Calculated properties

Calculations on triclinic IrSbPS4Br3 [P-1, #2] with r²SCAN+rVV10 yield a formation energy of -0.47 eV per atom. Calculations on monoclinic Li4Ba3Si2N6 [C2/m, #12] with r²SCAN yield a net magnetic moment of 0.00 μB per atom. With r²SCAN, we obtain for monoclinic Zr3Ta8C7 [C2/m, #12] a bulk modulus of 233 GPa. With r²SCAN+rVV10, we obtain for hexagonal Ca2TeSe [P63/mmc, #194] a net magnetic moment of 0.00 μB per atom. Calculations on orthorhombic KLaCu2Sb2S6 [Pmn21, #31] with r²SCAN+rVV10 yield a bulk modulus of 44 GPa. With r²SCAN, we obtain for La4Ni3Ir [Imm2] a bulk modulus of 56 GPa. Calculations on Ti3Os2Bi2 [I4/mmm] with r²SCAN yield a shear modulus of 34 GPa and a Young's modulus of 86 GPa. Calculations on monoclinic NaLiCdSiSe4 [Pc, #7] with HSE yield a theoretical band gap of 2.66 eV. With the study of a defect (r²SCAN, against HSE06's band edges), we obtain for an oxygen vacancy defect in orthorhombic TiSnO4 [Cmmm, #65] a mid-gap formation energy of an O vacancy at the oxygen-poor limit of -0.49 eV. With r²SCAN+rVV10, we obtain for CsSc3Zr4N8 [R-3m] a density of 5.95 g/cm³, an energy above competing phases of 18 meV/atom, a cohesive energy of 6.66 eV/atom and a states at Fermi level of 0.14 per eV per atom. Calculations on a (001) slab of triclinic MgNiPt4Zn4 [P-1, #2] (slab: large) with r²SCAN yield an adsorption energy of H by r2SCAN of -0.61 eV, an adsorption energy of S by r2SCAN of -1.29 eV and an adsorption energy of H less that of S by r2SCAN of 0.68 eV. With r²SCAN, we obtain for orthorhombic ScZr2N3 [Immm, #71] a formation energy of -2.05 eV per atom. With r²SCAN, we obtain for a (111) slab of tetragonal MgGaAlSnN4 [P-421c, #114] (remark: may be polar) a surface energy of 2.25 J/m². With r²SCAN+U+rVV10, we obtain for monoclinic W2Tc2O13 [C2, #5] a volume of 14.6 Å³ per atom. Calculations on monoclinic Sc4V6C9 [Pm, #6] (NM calculation) with r²SCAN yield a volume of 10.6 Å³ per atom. With r²SCANh, we obtain for rhombohedral MgHfGe3O9 [R-3, #148] a theoretical band gap of 5.87 eV.